Calculated properties

Q: What does rVV10 give for Sn2ZrSe6 [R-3, no. 148]?
A: The elastic stiffness constant C33 is 32.59 GPa, the elastic stiffness constant C44 is 6.60 GPa and the Poisson's ratio (Voigt–Reuss–Hill average) is 0.332.

Q: What does r2SCAN+D3(BJ) give for Be3HgS2Se2 [Fmm2, no. 42]?
A: The harmonic mean of the directional hole effective masses is 0.357 m₀ and the excess enthalpy over a mechanical mixture of P-4m2 Be2SSe and P-4m2 Hg2SSe is 56.20 meV atom⁻¹.